Simulation summary

K2SnAs2S6 (No. 147), T/K = 600
functional: r²SCAN+rVV10
median mean free path of heat carriers: 6.6 nm
κ-weighted median phonon speed: 2.1 km/s
median phonon lifetime (heat-carrying modes): 2.8 ps